{"compound": "La2VNiO6", "space_group": "R-3", "method": "PET-OMat-S (machine-learned potential)", "remark": "not the ground state", "frequency of the lowest Γ-point optical mode (negative values denote imaginary frequencies) [cm-1]": 45.69}
{"compound": "NbV3C4", "space_group": "Pmmm", "method": "MACE-MPA-0 (machine-learned potential)", "formation energy from the elements [eV per atom]": -0.43}
{"compound": "Zr2SSe2Te", "space_group": "P3m1", "method": "optB86b-vdW", "formation energy from the elements [eV per atom]": -1.34}
{"compound": "KScIn2I5Cl", "space_group": "P1", "method": "DFT (LDA)", "cell volume per atom [A^3/atom]": 37.5}